{"formula": "W6Mo", "sg": "Fmmm", "xc": "AM05", "near-Fermi-level density of states (DOS, window half-width ≈ 0.2 eV) [states/eV per atom]": 0.496}
{"formula": "PdNi₂Zn₃", "sg": "No. 123", "case": "(110) face, 7.8 Å thick", "xc": "GGA-PBEsol", "remark": "doubtful", "near-Fermi-level density of states (DOS, window half-width ≈ 0.2 eV) [states/eV per atom]": 0.608}
{"formula": "CaPdBi", "case": "slab model of the (100) surface, film thickness ~11 Å, plane indexed on the ordered lattice, In replacing the outermost Bi atoms", "xc": "GGA-PBEsol", "near-Fermi-level density of states (DOS, window half-width ≈ 0.2 eV) [states/eV per atom]": 0.464}
{"formula": "CaRh₂Si₂", "sg": "No. 139", "case": "(100) face, 6.1 Å thick", "xc": "SCAN+rVV10", "remark": "doubtful", "near-Fermi-level density of states (DOS, window half-width ≈ 0.2 eV) [states/eV per atom]": 0.519}
{"formula": "TiRh₅Zn₂", "sg": "No. 139", "case": "(100) face, 5.9 Å thick", "xc": "DFT-LDA", "near-Fermi-level density of states (DOS, window half-width ≈ 0.2 eV) [states/eV per atom]": 1.098}
{"formula": "CoPt₂Cu", "sg": "No. 160", "xc": "HSE", "near-Fermi-level density of states (DOS, window half-width ≈ 0.2 eV) [states/eV per atom]": 0.393, "spin polarization around the Fermi energy [%]": -21.03, "maximum local spin moment [μ_B]": 2.283}
{"formula": "CaNiO₃", "sg": "No. 140", "case": "(100) face, 10.1 Å thick", "xc": "GGA-PBEsol", "remark": "doubtful: the cell isn't fully relaxed", "near-Fermi-level density of states (DOS, window half-width ≈ 0.2 eV) [states/eV per atom]": 0.786, "spin polarization around the Fermi energy [%]": -38.43, "maximum local spin moment [μ_B]": 0.200}
{"formula": "L12 ScRh₃", "case": "(311) face, 4.7 Å thick", "xc": "HSE", "near-Fermi-level density of states (DOS, window half-width ≈ 0.2 eV) [states/eV per atom]": 0.879}
{"formula": "TiNi₂CuAl₂", "sg": "No. 38", "xc": "DFT-LDA", "near-Fermi-level density of states (DOS, window half-width ≈ 0.2 eV) [states/eV per atom]": 0.713}
{"formula": "ordered Mg₂In₂.₅Ga₀.₅", "case": "slab model of the (001) surface, film thickness ~14 Å, plane indexed on the ordered lattice, Pb replacing the outermost In atoms", "xc": "HISS", "near-Fermi-level density of states (DOS, window half-width ≈ 0.2 eV) [states/eV per atom]": 0.365}
{"formula": "BaCaZn", "sg": "No. 129", "case": "(101) face, 11.1 Å thick", "xc": "v2-sregTM", "remark": "doubtful", "near-Fermi-level density of states (DOS, window half-width ≈ 0.2 eV) [states/eV per atom]": 1.186}
{"formula": "Ni₂Sn₃", "sg": "No. 194", "case": "(0001) face, 6.2 Å thick", "xc": "TASK", "near-Fermi-level density of states (DOS, window half-width ≈ 0.2 eV) [states/eV per atom]": 0.493}
{"formula": "Ni₂HfGe₂", "sg": "No. 129", "case": "(100) face, 5.6 Å thick", "xc": "HSE", "near-Fermi-level density of states (DOS, window half-width ≈ 0.2 eV) [states/eV per atom]": 0.436}
{"formula": "TaSiC₂", "sg": "No. 8", "case": "(010) face, 4.9 Å thick", "xc": "SOGGA", "near-Fermi-level density of states (DOS, window half-width ≈ 0.2 eV) [states/eV per atom]": 0.216}
{"formula": "YPt2In", "sg": "P21/m", "case": "(100) surface, 10.5 Å film", "xc": "r²SCAN", "remark": "doubtful", "near-Fermi-level density of states (DOS, window half-width ≈ 0.2 eV) [states/eV per atom]": 0.465}
{"formula": "Y2Pd2In", "case": "(100) film, about 8 Å thick, with Pt for the outermost Pd", "xc": "r²SCAN", "near-Fermi-level density of states (DOS, window half-width ≈ 0.2 eV) [states/eV per atom]": 0.629}
{"formula": "Nb₂WMo₂S₁₀", "sg": "No. 8", "case": "two-dimensional crystal, layer number N = 1", "xc": "vdW-DF2", "near-Fermi-level density of states (DOS, window half-width ≈ 0.2 eV) [states/eV per atom]": 0.372}
{"formula": "TaVB₄", "sg": "No. 191", "case": "(112̄0) face, 6.1 Å thick", "xc": "optB88-vdW", "near-Fermi-level density of states (DOS, window half-width ≈ 0.2 eV) [states/eV per atom]": 0.268}
{"formula": "SrAu₂Sn₂", "sg": "No. 11", "case": "(010) face, 4.6 Å thick", "xc": "r²SCAN+SOC", "near-Fermi-level density of states (DOS, window half-width ≈ 0.2 eV) [states/eV per atom]": 0.450}
{"formula": "ordered Mg₂.₅Zn₀.₅Ga₂", "sg": "No. 123", "xc": "HISS", "near-Fermi-level density of states (DOS, window half-width ≈ 0.2 eV) [states/eV per atom]": 0.282}
{"formula": "MoPd₃", "sg": "No. 139", "xc": "rev-vdW-DF2", "near-Fermi-level density of states (DOS, window half-width ≈ 0.2 eV) [states/eV per atom]": 0.777, "⟨vF⟩ [10⁵ m/s]": 3.727}
{"formula": "In₃AsS₂", "sg": "No. 71", "case": "(010) face, 11.1 Å thick", "xc": "GGA-PBEsol", "remark": "doubtful", "near-Fermi-level density of states (DOS, window half-width ≈ 0.2 eV) [states/eV per atom]": 0.220}
{"formula": "SrIrNiZn", "case": "slab model of the (112̄0) surface, approximately 8 Å thick, with Co on the outermost Ir sites", "xc": "vdW-DF2", "near-Fermi-level density of states (DOS, window half-width ≈ 0.2 eV) [states/eV per atom]": 0.908, "spin polarization around the Fermi energy [%]": -28.75, "maximum local spin moment [μ_B]": 1.502}
{"formula": "TiTaAlN", "sg": "No. 187", "case": "(112̄0) face, 7.5 Å thick", "xc": "GAM", "near-Fermi-level density of states (DOS, window half-width ≈ 0.2 eV) [states/eV per atom]": 0.704}
{"formula": "V₂CGe", "sg": "No. 194", "case": "(112̄0) face, 7.4 Å thick", "xc": "HSEsol", "near-Fermi-level density of states (DOS, window half-width ≈ 0.2 eV) [states/eV per atom]": 0.427}
{"formula": "Ra₂Si", "sg": "No. 225", "case": "(311) face, 9.7 Å thick", "xc": "HSE", "near-Fermi-level density of states (DOS, window half-width ≈ 0.2 eV) [states/eV per atom]": 0.676}
{"formula": "MgYTl", "case": "(10-10) film, about 13 Å thick, with Al for the outermost Tl", "xc": "r²SCAN+rVV10", "near-Fermi-level density of states (DOS, window half-width ≈ 0.2 eV) [states/eV per atom]": 0.686}
{"formula": "WRh₂Co", "case": "slab model of the (100) surface, thickness ≈ 8 Å, indexed as {0001} in the underlying hexagonal cell, Cu substituted for the outermost Co", "xc": "GGA-PBEsol", "near-Fermi-level density of states (DOS, window half-width ≈ 0.2 eV) [states/eV per atom]": 0.806}
{"formula": "TaNb4Mo5", "sg": "P4/mmm", "case": "(110) surface, 9.0 Å film", "xc": "HSE", "remark": "doubtful", "near-Fermi-level density of states (DOS, window half-width ≈ 0.2 eV) [states/eV per atom]": 0.702}
{"formula": "CoNiCuAl₂", "sg": "No. 156", "case": "(112̄0) face, 7.8 Å thick", "xc": "DFT-LDA", "near-Fermi-level density of states (DOS, window half-width ≈ 0.2 eV) [states/eV per atom]": 0.692}
{"formula": "K₂CuO₂", "sg": "No. 139", "case": "(100) face, 7.7 Å thick", "xc": "DFT-LDA", "near-Fermi-level density of states (DOS, window half-width ≈ 0.2 eV) [states/eV per atom]": 1.573, "maximum local spin moment [μ_B]": 0.000}
{"formula": "MoNi₂Zn", "sg": "No. 123", "case": "(110) face, 7.4 Å thick", "xc": "BEEF-vdW", "near-Fermi-level density of states (DOS, window half-width ≈ 0.2 eV) [states/eV per atom]": 0.717}